First-principles data

Task: estimate the r²SCAN+rVV10 result for oxygen incorporated on the fluorine sublattice (site 3 of 3) in monoclinic Ge2ZrF8 (space group #12) (substitution level 1/32).
Answer: total spin magnetic moment of the cell 1 Bohr magnetons

Q: What does vdW-DF-cx give for nitrogen incorporated on the oxygen sublattice (site 2 of 2) in tetragonal LuGe2TaO8 (space group #82) (substitution level 1/16)?
A: The total spin magnetic moment of the cell is 0.999 Bohr magnetons and the maximum site-projected spin moment is 0.515 Bohr magnetons.

Q: What does DFT-PBEsol give for a neutral cadmium antisite on the tin site in orthorhombic ordered Mg1.5Cd0.5SnO4 (space group #44) (28 atoms per supercell) (remark: doubtful: the moment doesn't fit the electron count, so bands are partly filled on this k-mesh)?
A: The total spin magnetic moment of the cell is 1.516 Bohr magnetons and the maximum site-projected spin moment is 0.223 Bohr magnetons.

Q: What does DFT-HSE06 give for a neutral manganese antisite on the scandium site in tetragonal Pt9MnSc2 (space group #123) (24 atoms per supercell)?
A: The total spin magnetic moment of the cell is 16.15 Bohr magnetons and the maximum site-projected spin moment is 4.386 Bohr magnetons.